amorphous HfO₂ surface bearing 6.7 OH groups per nm², reaction O-H* + HfCpCl3 → O-HfCl3* + CpH (HfCpCl3 = trichloro(cyclopentadienyl)hafnium) at a full inhibitor layer of butanethiol (bound by BuSH + OH* → C4H9S* + H2O; 3.3 per nm²), less one molecule per cell,, simulation cell cross-section 1.19 nm² by ωB97M-V//r2SCAN+rVV10 (remark: not checked against measurements; one patch of a glass that a learned potential made) -> apparent barrier (transition state vs. separated reactants) 0.11 eV, ETS − EIS, with the adsorbed state as initial state (IS) 1.76 eV, shift of the transition-state energy by the inhibitor, inhibited less uninhibited surface, each at its best site 1.24 eV, E(adsorbed products) − E(separated reactants) -0.59 eV, reaction energy including product desorption, relative to the separated reactants -0.75 eV